GGA-PBEsol predicts that barium zirconium niobium oxide (Ba2ZrNbO6) [P4/mmm] ((100) biaxial strain, ε = -1.6%) has a density of states within about 0.2 eV of the Fermi energy of 0.203 states/eV per atom, an E(ε) − E(0) of 9.225 meV atom⁻¹ and a half-trace of the in-plane stress tensor (compression negative) of -6.511 GPa.

GGA-PBEsol gives beta1-NiZn [P4/mmm] (+3% uniaxial strain along [100]) a density of states within about 0.2 eV of the Fermi energy of 0.331 states/eV per atom, an E(ε) − E(0) of 3.248 meV atom⁻¹ and a σ (uniaxial, tension positive) of 2.984 GPa.

DFT-LDA gives CSi7 [P3m1] (at 6 GPa) a density of states within about 0.2 eV of the Fermi energy of 0.110 states/eV per atom.

PW91 predicts that CNNbTa [P3m1] ((0001) plane strained biaxially by +2.4%, remaining dimensions unchanged) has a density of states within about 0.2 eV of the Fermi energy of 0.673 states/eV per atom.

rSCAN predicts that Cu2NiSn intermetallic [Pm] ([001], [010] shear strain component = +4.5%) has a density of states within about 0.2 eV of the Fermi energy of 0.431 states/eV per atom, an E(ε) − E(0) of 4.186 meV atom⁻¹ and a shearing stress of 2.204 GPa.

r2SCAN+rVV10 gives NiAuSn6Bi2 [C2] (-2.25% biaxial strain in the (010) plane) a density of states within about 0.2 eV of the Fermi energy of 0.405 states/eV per atom.

GGA-PBEsol gives rubidium gallium telluride (RbGaTe2) [P63/mmc] (remark: doubtful) a density of states within about 0.2 eV of the Fermi energy of 0.215 states/eV per atom.

WC gives ordered GaP0.5Sb0.5 [R-3m] a density of states within about 0.2 eV of the Fermi energy of 0.444 states/eV per atom and an average band velocity magnitude at E_F of 9.168 10⁵ m/s.

GGA-PBEsol predicts that Au2CuSn intermetallic [C2/m] (at 0.5 GPa) has a density of states within about 0.2 eV of the Fermi energy of 0.274 states/eV per atom and an average band velocity magnitude at E_F of 9.123 10⁵ m/s.

PW91 gives CaPt5 intermetallic [P6/mmm] ((11-20) biaxial strain, ε = +2%) a density of states within about 0.2 eV of the Fermi energy of 0.616 states/eV per atom.

RPBE gives Pt6PbSb [P4/mmm] (+1.5% uniaxial strain along [110], other dimensions held) a density of states within about 0.2 eV of the Fermi energy of 0.569 states/eV per atom, an E(ε) − E(0) of 2.678 meV atom⁻¹ and a σ (uniaxial, tension positive) of 2.678 GPa.

vdW-DF-cx gives WRuN [P4/nmm] (-2.4% uniaxial strain along [100]) a density of states within about 0.2 eV of the Fermi energy of 0.719 states/eV per atom.

GGA-PBE gives MgCuPCl [I-4m2] a density of states within about 0.2 eV of the Fermi energy of 0.458 states/eV per atom.

GGA-PBEsol gives hcp Pd ([1-100], [0001] shear strain component = +6.75%) a density of states within about 0.2 eV of the Fermi energy of 2.269 states/eV per atom, an average band velocity magnitude at E_F of 2.329 10⁵ m/s, an E(ε) − E(0) of 6.391 meV atom⁻¹ and a shearing stress of 1.974 GPa.

LAK gives C2Hf3N2V [R3m] a density of states within about 0.2 eV of the Fermi energy of 0.325 states/eV per atom.

GGA-PBEsol predicts that Heusler MnFe2Al [Fm-3m] (remark: not the ground state) has a density of states within about 0.2 eV of the Fermi energy of 0.504 states/eV per atom, an average band velocity magnitude at E_F of 1.124 10⁵ m/s, a near-E_F spin polarization of 78.87 % and a maximum site-projected spin moment of 2.191 μB.

GGA-PBEsol gives iridium palladium aluminum arsenide (Ir2Pd2AlAs) [P4mm] a density of states within about 0.2 eV of the Fermi energy of 0.546 states/eV per atom.

PW91 gives a sheet of FeSe (remark: doubtful) a density of states within about 0.2 eV of the Fermi energy of 0.696 states/eV per atom.

GGA-PBEsol predicts that potassium lanthanum titanium selenide (KLaTi2Se6) [P4/mmm] (in the unit cell of KLaHf2Se6) has a density of states within about 0.2 eV of the Fermi energy of 0.404 states/eV per atom.

r2SCAN meta-GGA gives niobium tungsten silicide (NbWSi4) [Amm2] ((010) biaxial strain, ε = +2.4%) a density of states within about 0.2 eV of the Fermi energy of 0.550 states/eV per atom and a half-trace of the in-plane stress tensor (compression negative) of 7.368 GPa.

vdW-DF-cx predicts that ordered W0.5Mo0.5N [P63/mmc] has a density of states within about 0.2 eV of the Fermi energy of 0.342 states/eV per atom.

AM05 gives CoMo intermetallic [Pm-3m] a density of states within about 0.2 eV of the Fermi energy of 1.792 states/eV per atom, a near-E_F spin polarization of -30.77 % and a maximum site-projected spin moment of 1.394 μB.

MS2 predicts that potassium silver fluoride (K2AgF4) [I4/mmm] ((110) biaxial strain, ε = +1.5%) has a density of states within about 0.2 eV of the Fermi energy of 0.324 states/eV per atom.

DFT-LDA predicts that barium strontium copper oxide (BaSrCuO3) [Imm2] ((001) plane strained biaxially by -2.25%, remaining dimensions unchanged) has a density of states within about 0.2 eV of the Fermi energy of 0.118 states/eV per atom.

GGA-PBE predicts that chromium ruthenium cobalt nitride (Cr6RuCoN2) [P4/mmm] has a density of states within about 0.2 eV of the Fermi energy of 1.327 states/eV per atom and a near-E_F spin polarization of 6.77 %.

r2SCAN meta-GGA gives vanadium molybdenum nitride (VMoN2) [P-3m1] (+3% [0001] uniaxial strain) a density of states within about 0.2 eV of the Fermi energy of 0.492 states/eV per atom, an average band velocity magnitude at E_F of 4.914 10⁵ m/s, an E(ε) − E(0) of 18.32 meV atom⁻¹ and a σ (uniaxial, tension positive) of 21.19 GPa.

RPBE predicts that AgCrSeTe [R3m] (at 2 GPa) has a density of states within about 0.2 eV of the Fermi energy of 0.499 states/eV per atom, an average band velocity magnitude at E_F of 3.365 10⁵ m/s, a near-E_F spin polarization of 96.00 % and a maximum site-projected spin moment of 3.380 μB.

GGA-PBEsol gives MgIn3 intermetallic [Pm-3m] a density of states within about 0.2 eV of the Fermi energy of 0.387 states/eV per atom and an average band velocity magnitude at E_F of 12.68 10⁵ m/s.

GGA-PBEsol gives mercury barium cobalt oxide (HgBa2CoO4) [P4/mmm] a density of states within about 0.2 eV of the Fermi energy of 0.362 states/eV per atom, a near-E_F spin polarization of -52.09 % and a maximum site-projected spin moment of 1.591 μB.

PBE+D3(BJ) predicts that Sn2SSe3 [P3m1] (on the lattice of W2SSe3) has a density of states within about 0.2 eV of the Fermi energy of 0.519 states/eV per atom.

PBE+SOC predicts that TiRu [P4/nmm] has a density of states within about 0.2 eV of the Fermi energy of 0.846 states/eV per atom and an average band velocity magnitude at E_F of 3.261 10⁵ m/s.

DFT-LDA gives Co2NiSi6 [I4/mmm] (-2% uniaxial strain along [100]) a density of states within about 0.2 eV of the Fermi energy of 0.239 states/eV per atom, an E(ε) − E(0) of 3.579 meV atom⁻¹ and a σ (uniaxial, tension positive) of -4.485 GPa.